First-principles data

r2SCAN+rVV10 predicts that the reaction O-SiHCl2* + NH3 → O-SiCl2(NH2)* + H2 (co-reactant's ligand exchange; following O-H* + SiHCl3 → O-SiHCl2* + HCl; the grafted Si is bonded to one O of the surface) on SiO₂(101) (α-cristobalite, 4.9 single silanols/nm²) (1.63 nm² cell) has a zero-point energy correction to the activation barrier from the adsorbed state of -0.15 eV, a change in zero-point energy from the separated reactants to the transition state of 0.00 eV, a zero-point correction to the adsorption energy of the unreacted molecule of 0.15 eV and a ZPE contribution to ΔE_rxn (separated products relative to separated reactants) of -0.16 eV.
r2SCAN+rVV10 predicts that the etch step (*N)2(*NH)Si(OCH3) + H2O(g) → (*N)2(*NH)Si(OH) + CH3OH(g) (H2O replacing OCH3) on β-Si3N4(0001) with 6.0 NH2 and 6.0 NH per nm² (1.50 nm² cell) has a ZPE correction to the activation energy from the adsorbed state of -0.07 eV, a ΔE_ZPE of the transition state vs. separated reactants of 0.02 eV, a ΔZPE for reactant adsorption of 0.09 eV and a ΔE_ZPE (separated reactants → separated products) of 0.06 eV.